DFT results

We ran HSE06 hybrid DFT on the (010) surface of orthorhombic ordered Hg<sub>0.5</sub>Zn<sub>0.5</sub>S (space group Pna2<sub>1</sub>) (t<sub>film</sub> = 15.9 Å) and found that its IP is 6.42 eV.
We ran SCAN+rVV10 on the (100) surface of tetragonal Ga<sub>3</sub>NP<sub>2</sub> (space group I-4m2) (t<sub>film</sub> = 7.3 Å) and found that its IP is 5.24 eV.
When zinc substituting for gallium (site 2 of 3) in monoclinic AlAs<sub>7</sub>Ga<sub>3</sub>In<sub>3</sub> (space group Cm) (site fraction 1/9) is calculated with r2SCAN meta-GGA, the calculated largest gap near E<sub>F</sub> is 0.625 eV and the calculated energy of the lowest unoccupied state relative to the highest occupied state is 0.000 eV.
When monoclinic ordered Hf<sub>0.125</sub>Zr<sub>0.875</sub>Si (space group Cm) is calculated with r2SCAN meta-GGA, the volumetric mass density is 6.157 g cm⁻³, the mean NN distance is 2.596 Å, the a-axis lattice constant is 10.60 Å, the lattice constant b is 7.585 Å, the cell length c is 6.986 Å and the cell angle beta (conventional cell) is 90.06 deg.
When the (10-10) surface of HfZr2 (space group P6/mmm) (4.3 Å film) is calculated with r2SCAN meta-GGA, the mean NN distance is 2.932 Å, the film thickness measured between the outermost atomic centers is 2.834 Å and the shortest nearest-neighbor distance is 2.834 Å.
We ran WC on the (101) surface of tetragonal Al<sub>2</sub>Ca<sub>3</sub>O<sub>6</sub> (space group I4/mmm) (t<sub>film</sub> = 7.2 Å) and found that its IP is 5.01 eV.
When tetragonal Cd<sub>2</sub>CuGaTe<sub>4</sub> (space group I-42m) is calculated with r2SCAN meta-GGA, the a-axis lattice constant is 6.257 Å and the cell length c is 12.72 Å.
When the (001) surface of monoclinic Cl<sub>2</sub>IRbSn (space group P2<sub>1</sub>/m) (t<sub>film</sub> = 8.2 Å) is calculated with HSE06 hybrid DFT, the calculated lowest direct bandgap is 3.051 eV.
We ran PET-OMat-S (machine-learned potential) on a neutral sodium self-interstitial in trigonal CuF<sub>6</sub>NaSr (space group P312) (27-atom host supercell, chemical potentials taken from the elemental phases) and found that its E<sub>form</sub> is -3.69 eV.
We ran SCAN on Na substituting for Ti in rhombohedral BaTiO3 (space group R3m) (1 in 7) (remark: doubtful: it includes the strain energy of another functional's geometry) and found that its substitutional energy is 10.28 eV.
When NaScSn2O6 (space group R3) is calculated with HSE06 hybrid DFT, the calculated electronic band gap is 3.98 eV.
We ran DFT-LDA on the (110) surface of tetragonal AlTi<sub>2</sub>W (space group P4/mmm) (t<sub>film</sub> = 11.4 Å) and found that its electronic DOS in a window of about ±0.2 eV centered on the Fermi energy is 0.938 states/eV per atom.